{"formula": "amorphous multicomponent oxide with In, Ga and Zn cations in a mole ratio of 1:2:1", "case": "Ga atom (bonded to 5 O; to 4 O without the defect; 3.91 Å from the defect) at interstitial H (charge -1; as a hydroxyl; nearest metals In at 2.5 Å, In at 2.6 Å, In at 2.6 Å, Ga at 2.9 Å and In at 3.0 Å)", "xc": "DFT-r2SCAN", "remark": "such values missed their lab check; a learned potential made the glass; it may ionize in a larger cell; metals trap two of the electrons, and in HSE06 such forms are almost never as stable as charge +1; includes a lasting rearrangement of the glass", "⁷¹Ga quadrupole coupling constant (C_Q) [MHz]": 13.2, "EFG tensor asymmetry": 0.51}
{"formula": "InGaZnO4 in the amorphous phase", "case": "Ga atom (neighbours O at 1.81, 1.86 and 1.88 Å; H at 1.58 Å; nearest metal Ga at 3.17 Å; 1.58 Å from the defect) at an O vacancy holding one H (charge +1; as H on metal; the missing O was bonded to 1 In, 1 Ga and 1 Zn; nearest metals Ga at 1.8 Å, Zn at 2.1 Å, In at 2.4 Å, Zn at 3.0 Å and Ga at 3.5 Å)", "xc": "LAK on r²SCAN geometries", "remark": "such values missed their lab check; a learned potential made the glass; includes a lasting rearrangement of the glass", "⁷¹Ga quadrupole coupling constant (C_Q) [MHz]": -12.6, "EFG tensor asymmetry": 0.64}
{"formula": "amorphous In-Ga-Zn oxide (In:Ga:Zn = 1:3:2)", "case": "Ga atom (bonded to 4 O; 3.51 Å from the defect) at interstitial H (charge +1; as a hydroxyl; nearest metals Ga at 2.3 Å, Zn at 2.4 Å, Ga at 3.3 Å, Zn at 3.3 Å and Zn at 3.4 Å)", "xc": "HSE06 on r²SCAN geometries", "remark": "such values missed their lab check; a learned potential made the glass", "⁷¹Ga quadrupole coupling constant (C_Q) [MHz]": 17.2}
{"formula": "Ga2O3 in the amorphous phase", "case": "Ga atom (bonded to 5 O; 3.30 Å from the defect) at interstitial H (charge -1; as a hydroxyl; nearest metals Ga at 2.5 Å, Ga at 2.5 Å, Ga at 2.8 Å, Ga at 3.0 Å and Ga at 3.0 Å)", "xc": "DFT-r2SCAN", "remark": "such values missed their lab check; a learned potential made the glass; metals trap two of the electrons, and in HSE06 such forms are almost never as stable as charge +1; includes a lasting rearrangement of the glass", "⁷¹Ga quadrupole coupling constant (C_Q) [MHz]": -6.9, "EFG tensor asymmetry": 0.59}